Simulation summary

PBE+SOC gives Heusler TiRu2Al (Fm-3m) a density of states within about 0.2 eV of the Fermi level of 0.871 states/eV per atom and a mean Fermi velocity of 3.332 10⁵ m/s.
revTPSS gives YScBN3 (I4mm) a density of states within about 0.2 eV of the Fermi level of 0.046 states/eV per atom.
r2SCAN meta-GGA gives Ti3VAl2C2 (titanium vanadium aluminum carbide) (P3m1) (+2% equibiaxial strain in (0001)) (remark: doubtful: the average over energy may be far from the value at the Fermi level itself, and can even change the other way) a density of states within about 0.2 eV of the Fermi level of 0.435 states/eV per atom.
r2SCAN meta-GGA gives Ti2CN (R-3m) (on the lattice of Hf2CN) a density of states within about 0.2 eV of the Fermi level of 0.438 states/eV per atom and a mean Fermi velocity of 4.734 10⁵ m/s.